BEEF-vdW run on LaV2CoIr in Cmcm finished: near-Fermi-level density of states (DOS, window half-width ≈ 0.2 eV) = 0.847 states/eV per atom
TM run on Al2GaLu2N5 in I-4m2 finished: harmonic mean of the directional hole effective masses = 1.262 m0
DFT-r2SCAN run on Pd3W in I4/mmm finished: softest optical mode frequency at q = 0 (negative if unstable) = 118.4 cm⁻¹
PET-OMAD-S (machine-learned potential) run on Y2CuAgSn in Amm2 finished: V/N = 22 Å3/atom
HISS run on FO2Pd in C2221 finished: V/N = 11 Å3/atom
SOGGA run on GeNiPtSi in Pmm2, at 7.5 GPa finished: calculated bandgap = 0.0 eV
DFT-r2SCAN run on C2SiW in P63mc finished: V/N = 12 Å3/atom
rev-vdW-DF2 run on Pd2Si3 in P63/mmc, -1.2% uniaxial strain along [0001] finished: near-Fermi-level density of states (DOS, window half-width ≈ 0.2 eV) = 0.289 states/eV per atom, E_strain = 1.364 meV per atom, tension-positive uniaxial stress = -2.283 GPa
HSE06+D3 run on BrHILa in R3m, at 1.5 GPa finished: V/N = 26 Å3/atom
TPSS run on Ni2Si2V in I4/mmm, using the TaNi2Si2 cell parameters finished: near-Fermi-level density of states (DOS, window half-width ≈ 0.2 eV) = 0.487 states/eV per atom, DOS spin polarization near EF = -51.44 %, largest local spin magnetic moment μ_spin = 0.936 Bohr magnetons
optB88-vdW run on AlIn3P4 in R3m finished: V/N = 25 Å3/atom
PBE0 run on rock-salt CaTe, (110) plane strained biaxially by +3% finished: calculated direct band gap = 3.915 eV